{"formula": "Sc2GeSe4", "sg": "R-3m", "xc": "r2SCAN+D3(BJ)", "remark": "without LO-TO splitting", "highest zone-center phonon [cm-1]": 293}
{"formula": "KLaS2", "sg": "R-3m", "case": "uniaxial strain ∥ [1-100]: +3%, transverse dimensions constant", "xc": "PET-OMat-S (machine-learned potential)", "remark": "without LO-TO splitting", "highest zone-center phonon [cm-1]": 227}
{"formula": "Ag2SnGeBr6", "sg": "R3", "case": "-1.5% [0001] uniaxial strain", "xc": "r²SCAN", "remark": "without LO-TO splitting", "highest zone-center phonon [cm-1]": 203}
{"formula": "CdZn3W4O16", "sg": "P2", "case": "(100) biaxial strain, ε = -1%", "xc": "r²SCAN", "remark": "without LO-TO splitting", "highest zone-center phonon [cm-1]": 905}
{"formula": "Ti3Ta2NbCu3Ru3", "sg": "Cmm2", "xc": "HSE", "remark": "without LO-TO splitting", "highest zone-center phonon [cm-1]": 297}
{"formula": "double perovskite NaLa2TaO6", "case": "sheared by +1.5% between the [010] and [100] axes", "xc": "HSE", "remark": "without LO-TO splitting", "highest zone-center phonon [cm-1]": 750}
{"formula": "GeSiO4", "sg": "Cmmm", "case": "under 3 GPa pressure", "xc": "r²SCAN", "remark": "without LO-TO splitting", "highest zone-center phonon [cm-1]": 920}
{"formula": "gamma′-TaCo3", "case": "(111) biaxial strain, ε = +1.6%", "xc": "r²SCAN", "remark": "without LO-TO splitting", "highest zone-center phonon [cm-1]": 274}